Task: estimate the PET-OMat-S (machine-learned potential) result for AlGaNP(11-20) (#156) (3.5 Å thick film).
Answer: surface energy 0.29 J m⁻²

Q: What does DFT (PBE) give for CdSnTe2(11-20) (#166) (4.3 Å thick film) (remark: doubtful: it includes the strain energy of another functional's geometry)?
A: The surface energy is 0.08 J m⁻².

Q: What does PET-MAD-S 1.6 (machine-learned potential) give for the (110) surface of galena (PbS) (Fm-3m) (6.4 Å film)?
A: The surface energy is 0.68 J m⁻².

Task: estimate the DFT (PBE) result for the (111) surface of fluorite-type PtAl2 (Fm-3m) (3.4 Å film) (remark: doubtful: it includes the strain energy of another functional's geometry).
Answer: surface energy 1.14 J m⁻²

Q: What does PET-MAD-S 1.6 (machine-learned potential) give for the (10-10) surface of Sc2VN3 (P-3m1) (8.0 Å film)?
A: The surface energy is 2.69 J m⁻².

Task: estimate the MACE-MPA-0 (machine-learned potential) result for SiC(100) (#51) (7.5 Å thick film).
Answer: surface energy 1.57 J m⁻²
When SiC (hexagonal, P63mc) is measured, the mean surface energy is 3 J/m².

Q: What does r2SCAN+D3(BJ)+SOC give for B1 LuS(001) (15.9 Å thick film) (remark: doubtful: it includes the strain energy of another functional's geometry)?
A: The surface energy is 0.87 J m⁻².

Task: estimate the DFT (PBE) result for FeSi-type AlPt(001) (7.4 Å thick film).
Answer: surface energy 1.37 J m⁻²

Task: estimate the PET-OMat-S (machine-learned potential) result for the (010) surface of Ge2SeTe (Cm) (10.1 Å film).
Answer: surface energy 0.33 J m⁻²

Task: estimate the PET-OMAD-S (machine-learned potential) result for Mo3RbTe3(0001) (#176) (4.6 Å thick film).
Answer: surface energy 0.76 J m⁻²

Task: estimate the DFT (r2SCAN) result for CaC2-I(110) (13.5 Å thick film).
Answer: surface energy 0.46 J m⁻²

Q: What does DFT (LDA) give for MnP-type NiSi(001) (5.5 Å thick film) (remark: doubtful: it includes the strain energy of another functional's geometry)?
A: The surface energy is 2.19 J m⁻².

Task: estimate the MACE-MPA-0 (machine-learned potential) result for ZrO2(100) (#12) (19.0 Å thick film).
Answer: surface energy 0.85 J m⁻²
In experiments on ZrO2 (monoclinic, P21/c), the mean surface energy is 2.9 J/m² (surface enthalpy, hydrated surface, averaged over facets, calorimetry on nanoparticles).

Q: What does DFT (PBE) give for Pb6SSe2Te3(010) (#12) (13.2 Å thick film) (remark: doubtful: it includes the strain energy of another functional's geometry)?
A: The surface energy is 0.26 J m⁻².

Task: estimate the r2SCAN+D3(BJ) result for fcc Cu(111) (4.2 Å thick film) (remark: doubtful: it includes the strain energy of another functional's geometry).
Answer: surface energy 1.95 J m⁻²
Experiment gives Cu (Fm-3m) a mean surface energy of 1.725 J/m².

Q: What does PET-OMAD-S (machine-learned potential) give for Ga(001) (#64) (6.7 Å thick film)?
A: The surface energy is 0.62 J m⁻².
In the lab, Ga (Cmce) shows a mean surface energy of 0.77 J/m² (293 K).

Task: estimate the WC result for SnMnCu2(001) (#63) (4.3 Å thick film) (remark: doubtful: it includes the strain energy of another functional's geometry).
Answer: surface energy 1.33 J m⁻²

Task: estimate the PET-MAD-S 1.6 (machine-learned potential) result for Mo2ZrHfC4(010) (#12) (4.7 Å thick film).
Answer: surface energy 3.18 J m⁻²

Q: What does DFT (LDA) give for the (010) surface of CoPtSi2 (Pmc21) (5.9 Å film) (remark: doubtful: it includes the strain energy of another functional's geometry)?
A: The surface energy is 2.62 J m⁻².

Q: What does DFT (PBE) give for CdRb2Cl4(100) (#139) (7.8 Å thick film) (remark: doubtful: it includes the strain energy of another functional's geometry)?
A: The surface energy is 0.15 J m⁻².

Task: estimate the PET-OMat-S (machine-learned potential) result for AlGaInSb3(100) (#44) (6.7 Å thick film).
Answer: surface energy 0.45 J m⁻²

Q: What does SCAN give for GeSiO4(100) (#65) (15.2 Å thick film) (remark: doubtful: it includes the strain energy of another functional's geometry)?
A: The surface energy is 1.43 J m⁻².

Task: estimate the rev-vdW-DF2 result for NbScC2(11-20) (#166) (8.0 Å thick film) (remark: doubtful: it includes the strain energy of another functional's geometry).
Answer: surface energy 3.29 J m⁻²

Task: estimate the MACE-MPA-0 (machine-learned potential) result for Co2PdSi6(10-11) (#164) (6.2 Å thick film).
Answer: surface energy 1.19 J m⁻²

Q: What does DFT (PBEsol) give for Ti2WNbO8(001) (#71) (3.4 Å thick film)?
A: The surface energy is 1.09 J m⁻².

Q: What does PW91 give for alpha-PtTi(001) (9.6 Å thick film) (remark: doubtful: it includes the strain energy of another functional's geometry)?
A: The surface energy is 1.73 J m⁻².

Q: What does rev-vdW-DF2 give for the (001) surface of WPt (Pmma) (15.0 Å film) (remark: doubtful: it includes the strain energy of another functional's geometry)?
A: The surface energy is 2.66 J m⁻².

Q: What does DFT (r2SCAN) give for Co4Ru(001) (#12) (10.5 Å thick film) (remark: doubtful: it includes the strain energy of another functional's geometry)?
A: The surface energy is 2.75 J m⁻².

Q: What does DFT (PBE) give for B19 PdTi(110) (9.6 Å thick film)?
A: The surface energy is 1.77 J m⁻².

Q: What does DFT (PBEsol) give for TaTiSi4(010) (#38) (3.5 Å thick film)?
A: The surface energy is 2.25 J m⁻².

Q: What does PET-OMAD-S (machine-learned potential) give for fluorite CdF2(110) (#225) (7.7 Å thick film)?
A: The surface energy is 0.59 J m⁻².

Q: What does DFT (PBE) give for Sn2In2Au(001) (#12) (12.7 Å thick film)?
A: The surface energy is 0.33 J m⁻².